Simulation summary

DFT-r2SCAN run on interfacial N dangling bond backed by two Ga and one Al, with F added, in Si3N4 on the polar faces of Al0.25Ga0.75N, distance from interface 2 1.0 Å, within Al0.25Ga0.75N, (000-1) N-face in contact with Si3N4 (remark: one site in one model; the defect moves or rebonds away from this site; the site was built around H, so may be tight; a lower structure may be missing; the passivant doesn't stay bonded at the defect; its depth differs with its charge; not checked against measurements) finished: ΔE(passivation) with F2 molecules as the source or sink of atoms, for εF at midgap in Al0.25Ga0.75N (negative values exothermic) = -2.86 eV, ΔEr of passivation by HF releasing 1/2 H2 (ΔEr < 0 exothermic), EF = midgap of Al0.25Ga0.75N = -0.05 eV
DFT-HSE06 run on O vacancy with added 2 F near the interface of HfO2/SiO2 on Si(001) (model 2), d = 0.0 Å into Si, interface 1: upper Si(001)/SiO2 (remark: one site in one model; not checked against measurements) finished: passivation reaction energy ΔEr (products minus reactants, F2 molecules as the atom reservoir, EF at mid-gap of Si) = -7.88 eV, passivation reaction energy (negative if exothermic) from 2 HF, releasing H2 (Fermi level at mid-gap of Si) = -2.07 eV
DFT-r2SCAN run on complex of one oxygen vacancy and 2 fluorine atoms near the a-Al2O3/a-SiO2 interface, d_int = 1.7 Å (in a-SiO2, from interface #1) (remark: one site in one model; includes a wider rearrangement of the stack; not checked against measurements) finished: reaction energy of passivation with F2 as the atomic reservoir, EF at midgap of amorphous Al2O3 (negative if exothermic) = -9.62 eV, passivation reaction energy (negative if exothermic) from 2 HF, releasing H2, Fermi level at mid-gap of amorphous Al2O3 = -3.99 eV
DFT-r2SCAN run on complex of one oxygen vacancy and 2 fluorine atoms near the a-Hf0.5Zr0.5O2/a-SiO2 interface, d_int = 1.2 Å (in a-Hf0.5Zr0.5O2, from interface #1) (remark: one site in one model; a nearby site is lower; a lower state of another sort isn't counted; a lower structure may be missing; includes a wider rearrangement of the stack; not checked against measurements) finished: reaction energy of passivation with F2 as the atomic reservoir, EF at midgap of amorphous Hf0.5Zr0.5O2 (negative if exothermic) = -8.85 eV, passivation reaction energy (negative if exothermic) from 2 HF, releasing H2, Fermi level at mid-gap of amorphous Hf0.5Zr0.5O2 = -3.22 eV
DFT-r2SCAN run on an O vacancy with added F near the interface of nitrided SiO2 on the polar faces of 4H-SiC, 0.9 Å into the amorphous SiO2 from interface 1, the Si face, (0001), of 4H-SiC against nitrided SiO2 (remark: one site in one model; not checked against measurements) finished: ΔE_rxn of passivation by atom exchange with molecular F2 (< 0 if exothermic, mid-gap Fermi level in 4H-SiC) = -4.38 eV, energy of passivation by HF with release of 1/2 H2 (exothermic if negative), Fermi level at mid-gap of 4H-SiC = -1.57 eV
DFT-HSE06 run on complex of one oxygen vacancy and 2 fluorine atoms near the m-HfO2(001)/a-SiO2 interface, d_int = 0.6 Å (in a-SiO2, from interface #1) (remark: one site in one model; not checked against measurements) finished: passivation reaction energy (negative if exothermic) exchanging atoms with F2 molecules (Fermi level at mid-gap of monoclinic HfO2) = -6.76 eV, passivation reaction energy (negative if exothermic) from 2 HF, releasing H2 (Fermi level at mid-gap of monoclinic HfO2) = -0.95 eV
r²SCAN+rVV10 run on S vacancy with 2 F atoms added near the interface between amorphous HfO2 and monolayer WS2, 1.5 Å inside the WS2 monolayer, measured from interface 1 (remark: one site in one model; includes a wider rearrangement of the stack; not checked against measurements) finished: passivation reaction energy (exothermic negative), exchanging atoms with F2 gas molecules, Fermi level at mid-gap of monolayer WS2 = -6.23 eV, passivation reaction energy (negative if exothermic) from 2 HF, releasing H2 (Fermi level at mid-gap of monolayer WS2) = -0.60 eV
DFT-r2SCAN run on •N≡Ga3 dangling bond with an added F, near the interface of Al2SiO5 on GaN(0001), distance from interface 2 1.2 Å, within GaN, (000-1) N-face in contact with Al2SiO5 (remark: one site in one model; the site was built around H, so may be tight; a lower structure may be missing; the passivant doesn't stay bonded at the defect; the defect moves or rebonds away from this site; its depth differs with its charge; not checked against measurements) finished: ΔE(passivation) with F2 molecules as the source or sink of atoms, for εF at midgap in GaN (negative values exothermic) = -3.19 eV, ΔEr of passivation by HF releasing 1/2 H2 (ΔEr < 0 exothermic), EF = midgap of GaN = -0.37 eV
DFT-HSE06 run on F-decorated N dangling bond at an Si–N–Si site close to the Si2N2O-on-Si(001) interface, d_int = 4.6 Å (in a-Si2N2O, from interface #1) (remark: one site in one model; the site was built around H, so may be tight; a lower structure may be missing; not checked against measurements) finished: passivation reaction energy ΔEr (products minus reactants, F2 molecules as the atom reservoir, EF at mid-gap of Si) = -0.96 eV, ΔE_pass (from HF, 1/2 H2 released, EF at Si midgap, negative if exothermic) = 1.95 eV
HISS run on regular As-As bond with 2 added F atoms near the Al2O3/As-terminated In0.5Ga0.5As(001) interface, depth 1.2 Å in In0.5Ga0.5As from interface 2, between its lower As-terminated (001) face and Al2O3 (remark: one site in one model; a lower state of another sort isn't counted; the passivant doesn't stay bonded at the defect; includes a wider rearrangement of the stack; not checked against measurements) finished: ΔE(passivation) with F2 molecules as the source or sink of atoms, for εF at midgap in In0.5Ga0.5As (negative values exothermic) = -8.11 eV, passivation reaction energy (negative if exothermic) from 2 HF, releasing H2 (Fermi level at mid-gap of In0.5Ga0.5As) = -2.03 eV
DFT-r2SCAN run on an N dangling bond (backed by two Ga and one Al) with added F near the interface of Al2O3 on Al0.25Ga0.75N(0001), 1.3 Å into the Al0.25Ga0.75N from interface 2, the N face, (000-1), of Al0.25Ga0.75N against Al2O3 (remark: one site in one model; the site was built around H, so may be tight; a lower structure may be missing; the passivant doesn't stay bonded at the defect; the defect moves or rebonds away from this site; not checked against measurements) finished: ΔE(passivation) with F2 molecules as the source or sink of atoms, for εF at midgap in Al0.25Ga0.75N (negative values exothermic) = -2.06 eV, ΔEr of passivation by HF releasing 1/2 H2 (ΔEr < 0 exothermic), EF = midgap of Al0.25Ga0.75N = 0.76 eV
HISS run on nitrogen on the oxygen site with added fluorine near the interface of a-SiO2 on a-InGaZnO4, d_int = 1.3 Å (in a-InGaZnO4, from interface #1) (remark: one site in one model; includes a wider rearrangement of the stack; a lower state of another sort isn't counted; an unsure charge correction; its depth differs with its charge; not checked against measurements) finished: reaction energy of passivation with F2 as the atomic reservoir, EF at midgap of amorphous InGaZnO4 (negative if exothermic) = -3.46 eV, ΔE of the reaction defect + HF → passivated defect + 1/2 H2 at EF = midgap of amorphous InGaZnO4 (ΔE < 0 exothermic) = -0.42 eV
DFT-r2SCAN run on near-interface V_As plus F for Al2O3 on In-terminated InAs(001), d = 2.0 Å into InAs, measured from interface 1 (Al2O3 on the upper, cation-terminated (001) face of InAs) (remark: one site in one model; a nearby site is lower; a lower state of another sort isn't counted; includes a wider rearrangement of the stack; the defect moves or rebonds away from this site; its depth differs with its charge; not checked against measurements) finished: ΔE(passivation) with F2 molecules as the source or sink of atoms, for εF at midgap in InAs (negative values exothermic) = -3.60 eV, ΔEr of passivation by HF releasing 1/2 H2 (ΔEr < 0 exothermic), EF = midgap of InAs = -0.79 eV
DFT-r2SCAN run on O vacancy with added 2 F near the interface of SiO2 on Si0.75Ge0.25(001) strained to Si, Si0.75Ge0.25 side of interface 1, d = 0.3 Å (remark: one site in one model; includes a wider rearrangement of the stack; not checked against measurements) finished: ΔE(passivation) with F2 molecules as the source or sink of atoms, for εF at midgap in Si0.75Ge0.25 (negative values exothermic) = -8.57 eV, passivation reaction energy (negative if exothermic) from 2 HF, releasing H2 (Fermi level at mid-gap of Si0.75Ge0.25) = -2.93 eV
DFT-HSE06 run on F-decorated N dangling bond at an Si–N–Si site close to the Si3N4-on-Si(001) interface, d_int = 4.1 Å (in a-Si3N4, from interface #2) (remark: one site in one model; the site was built around H, so may be tight; a lower structure may be missing; not checked against measurements) finished: passivation reaction energy ΔEr (products minus reactants, F2 molecules as the atom reservoir, EF at mid-gap of Si) = -0.04 eV, ΔE_pass (from HF, 1/2 H2 released, EF at Si midgap, negative if exothermic) = 2.87 eV
HISS run on oxygen-vacancy–fluorine complex near the interface of SiO2-capped GaN(1-100), d_int = 0.7 Å (in a-SiO2, from interface #1) (remark: one site in one model; not checked against measurements) finished: ΔE(passivation) with F2 molecules as the source or sink of atoms, for εF at midgap in GaN (negative values exothermic) = -5.25 eV, ΔEr of passivation by HF releasing 1/2 H2 (ΔEr < 0 exothermic), EF = midgap of GaN = -2.21 eV